Calculated properties

r²SCAN+rVV10 run on rhombohedral La2Rh (space group R-3m, No. 166) (remark: relaxed again to a c axis 7% shorter than its try's) finished: adhesion energy per unit area on MgO(001) at the r²SCAN+rVV10 level = 0.43 J/m²
r²SCAN+rVV10 run on orthorhombic La2Au2Ge3 (space group Cmcm, No. 63) finished: adhesion energy per unit area on MgO(001) at the r²SCAN+rVV10 level = 0.76 J/m², interfacial energy with MgO(001) (r2SCAN+rVV10) = 1.61 J/m², ratio of work of adhesion to work of cohesion for the interface with MgO(001) (DFT, r2SCAN+rVV10) = 0.34
r²SCAN+rVV10 run on monoclinic TiTe3 (space group P21/m, No. 11) finished: adhesion energy per unit area on MgO(001) at the r²SCAN+rVV10 level = 0.38 J/m², interfacial energy with MgO(001) (r2SCAN+rVV10) = 1.09 J/m²
r²SCAN+rVV10 run on trigonal HfTaSe4 (space group P3m1, No. 156), partner: MgO(001) finished: adhesion energy per unit area on MgO(001) at the r²SCAN+rVV10 level = 0.43 J/m²
r²SCAN+rVV10 run on orthorhombic Rh2HfSi (space group Cmcm, No. 63), partner: MgO(001), face: (0 2 1) finished: adhesion energy per unit area on MgO(001) at the r²SCAN+rVV10 level = 1.32 J/m², ratio of work of adhesion to work of cohesion for the interface with MgO(001) (DFT, r2SCAN+rVV10) = 0.26, interfacial energy with MgO(001) (r2SCAN+rVV10) = 2.44 J/m²
r²SCAN+rVV10 run on tetragonal Ti2C (space group P42/mnm, No. 136) finished: adhesion energy per unit area on MgO(001) at the r²SCAN+rVV10 level = 1.46 J/m², ratio of work of adhesion to work of cohesion for the interface with MgO(001) (DFT, r2SCAN+rVV10) = 0.29
r²SCAN+rVV10 run on orthorhombic La2AuZnGe2 (space group Pmm2, No. 25) finished: adhesion energy per unit area on MgO(001) at the r²SCAN+rVV10 level = 0.90 J/m²
r²SCAN+rVV10 run on orthorhombic YNiSi (space group Pnma, No. 62) finished: adhesion energy per unit area on MgO(001) at the r²SCAN+rVV10 level = 0.71 J/m², interfacial energy with MgO(001) (r2SCAN+rVV10) = 1.90 J/m², ratio of work of adhesion to work of cohesion for the interface with MgO(001) (DFT, r2SCAN+rVV10) = 0.26
r²SCAN+rVV10 run on tetragonal Sc10Pb4N3 (space group I4/mmm, No. 139) finished: adhesion energy per unit area on MgO(001) at the r²SCAN+rVV10 level = 0.81 J/m²
r²SCAN+rVV10 run on MgTa2Ni9 (space group P4/mmm), partner: MgO(001) finished: adhesion energy per unit area on MgO(001) at the r²SCAN+rVV10 level = 0.94 J/m²
r²SCAN+rVV10 run on cubic MnNi7 (space group Fm-3m, No. 225) finished: adhesion energy per unit area on MgO(001) at the r²SCAN+rVV10 level = 1.36 J/m²
r²SCAN+rVV10 run on rhombohedral CuGePSe (space group R3m, No. 160), partner: MgO(001), face: (1 1 0) finished: adhesion energy per unit area on MgO(001) at the r²SCAN+rVV10 level = 0.29 J/m²
r²SCAN+rVV10 run on cubic TaV (space group Pm-3m, No. 221), partner: MgO(001), face: (0 0 1) finished: adhesion energy per unit area on MgO(001) at the r²SCAN+rVV10 level = 2.34 J/m²
r²SCAN+rVV10 run on orthorhombic YNi4Si (space group Cmmm, No. 65) finished: adhesion energy per unit area on MgO(001) at the r²SCAN+rVV10 level = 0.91 J/m²
r²SCAN+rVV10 run on cubic Ga4BiAs3 (space group P-43m, No. 215), partner: MgO(001), face: (1 1 0) finished: adhesion energy per unit area on MgO(001) at the r²SCAN+rVV10 level = 0.35 J/m², ratio of work of adhesion to work of cohesion for the interface with MgO(001) (DFT, r2SCAN+rVV10) = 0.26
r²SCAN+rVV10 run on orthorhombic MgRu2Si (space group Cmcm, No. 63) finished: adhesion energy per unit area on MgO(001) at the r²SCAN+rVV10 level = 0.96 J/m², interfacial energy with MgO(001) (r2SCAN+rVV10) = 2.59 J/m², ratio of work of adhesion to work of cohesion for the interface with MgO(001) (DFT, r2SCAN+rVV10) = 0.21